formula, space group, system, theory, result
Y4AsTe3, "I4/mmm, No. 139", "(100)-oriented surface, slab thickness = 12.0 Å", rev-vdW-DF2, density of states N(E) averaged over approximately EF ± 0.2 eV 0.548 states/eV per atom
HfPtS2Se2, "P-3m1, No. 164", -, r2SCAN+rVV10, theoretical largest energy gap near the Fermi level 0.675 eV; theoretical HOMO-LUMO energy gap ΔEHL 0.675 eV